Calculated properties

ordered MoS1.5Se0.5 (P3m1), -2% strain applied along the [0001] axis; GLLB-SC (remark: doubtful); conduction-band effective mass: 0.57 m0